{"compound": "lanthanum tin chloride (La2SnCl2)", "space_group": "R-3m", "method": "PET-OMat-S+D3(BJ) (machine-learned potential)", "remark": "without LO-TO splitting", "highest Γ-point phonon frequency [cm-1]": 191}
{"compound": "Lu-Ru-Zn compound Lu3Ru2Zn4", "space_group": "C2/m", "method": "DFT-LDA", "remark": "doubtful: it includes the strain energy of another functional's geometry", "formation enthalpy [eV atom⁻¹]": -0.3}
{"compound": "VBSe", "space_group": "R-3m", "method": "rVV10", "average volume per atom [Å3/atom]": 14}
{"compound": "Fe3SiO", "space_group": "Cmcm", "method": "r2SCAN meta-GGA", "density of states within about 0.2 eV of the Fermi energy [states/eV per atom]": 0.592, "degree of spin polarisation around EF [%]": -41.33, "maximum local spin moment [μB]": 2.871}
{"compound": "yttrium palladium germanide (Y2PdGe)", "space_group": "P2_1/m", "method": "r2SCAN meta-GGA", "a [Å]": 5.838, "unit-cell parameter b [Å]": 4.310, "c [Å]": 7.788, "ρ [g/cm3]": 6.439, "mean NN distance [Å]": 2.857, "lattice parameter β (conventional cell) [deg]": 110.1}
{"compound": "Hg3PI3", "space_group": "Pm", "method": "HSE06 hybrid DFT", "average electron effective mass [m_0]": 0.15}
{"compound": "titanium palladium nickel germanide (TiPdNi2Ge2)", "space_group": "P4mm", "method": "r2SCAN meta-GGA", "density of states within about 0.2 eV of the Fermi energy [states/eV per atom]": 0.652, "degree of spin polarisation around EF [%]": -16.28, "G_VRH [GPa]": 54.67, "VRH Young's modulus [GPa]": 147.2, "second-order elastic constant C11 [GPa]": 206.9, "second-order elastic constant C12 [GPa]": 122.9}
{"compound": "Mg2AgAlTe4", "space_group": "I-42m", "method": "HSE06 hybrid DFT", "theoretical bandgap [eV]": 2.6}
{"compound": "AgNa2Cl3", "space_group": "P-3m1", "method": "PET-OMAD-S (machine-learned potential)", "formation enthalpy [eV atom⁻¹]": -1.4}
{"compound": "cobalt gallium germanide (Co2GaGe)", "space_group": "Fm-3m", "method": "SCAN+rVV10", "theoretical bandgap [eV]": 0.0}
{"compound": "V-Ru compound V3Ru2", "space_group": "C2/m", "method": "r²SCAN+rVV10", "formation enthalpy [eV atom⁻¹]": -0.3}
{"compound": "Mn6SSeTe4", "space_group": "P3m1", "method": "DFT (PBEsol)", "net magnetization [μB per atom]": 2.4}
{"compound": "magnesium silver tin selenide (MgAg2SnSe4)", "space_group": "I-42m", "method": "r2SCAN meta-GGA", "formation enthalpy [eV atom⁻¹]": -0.6}
{"compound": "Mg2AgGaSeO3", "space_group": "Cm", "method": "DFT (PBEsol)", "bulk modulus [GPa]": 87}
{"compound": "Zr2MnIr2CuAl2", "space_group": "P-4m2", "method": "MACE-MPA-0 (machine-learned potential)", "bulk modulus [GPa]": 152}
{"compound": "Mn4SSe2Te", "space_group": "Pmm2", "system": "at 2 GPa", "method": "DFT (PBEsol)", "a [Å]": 4.008, "unit-cell parameter b [Å]": 8.140, "c [Å]": 5.716, "ρ [g/cm3]": 4.785, "mean NN distance [Å]": 2.421, "average nearest-neighbor distance at the 4-coordinate Mn site [Å]": 2.481}
{"compound": "rock-salt CdO", "method": "r²SCAN+rVV10", "bulk modulus [GPa]": 155, "experiment": "bulk modulus = 140 GPa"}
{"compound": "zinc gold antimonide (ZnAuSb)", "space_group": "P6_3mc", "method": "DFT (PBEsol)", "density of states within about 0.2 eV of the Fermi energy [states/eV per atom]": 0.389}
{"compound": "La2PdPtAl2N2", "space_group": "P21/m", "method": "PET-OMat-S (machine-learned potential)", "bulk modulus [GPa]": 118}
{"compound": "W3MoSe4Te4", "space_group": "Cm", "system": "under uniaxial strain of +2% in the [100] direction, other dimensions fixed", "method": "r²SCAN+D3(BJ)", "energy relative to the unstrained structure [meV per atom]": 1.032, "uniaxial stress (tension positive) [GPa]": 0.768}
{"compound": "Rh-Co-Pt-Al compound Rh2Co2PtAl5", "space_group": "C2/m", "method": "PET-OMat-S (machine-learned potential)", "remark": "without LO-TO splitting", "highest Γ-point phonon frequency [cm-1]": 349}
{"compound": "KBaAgHfS4", "space_group": "P-42c", "method": "LAK", "onset of the high-absorption region (α ≥ 10/μm) [eV]": 3.446, "reflectance R at λ = 589 nm [%]": 16.86, "index of refraction n for 589 nm light": 2.393, "extinction coefficient at 589 nm": 0.004, "index of refraction n for 193 nm light": 1.994, "extinction coefficient at 193 nm": 1.278}
{"compound": "silver potassium manganese telluride (AgKMnTe2)", "space_group": "I-4m2", "method": "HSE06 hybrid DFT", "theoretical bandgap [eV]": 2.5}
{"compound": "Zr-Ni-Li-Ag compound Zr4Ni4LiAg", "space_group": "P4/mbm", "method": "PET-OMat-S (machine-learned potential)", "polycrystalline shear wave velocity [km/s]": 2.406, "Debye temperature ΘD from the average sound velocity [K]": 314.6}